With PBEsol, we obtain for Ag₂ZnSnSeTe₃ in Cm an average nearest-neighbor distance at the 4-coordinate Se site of 2.572 Å.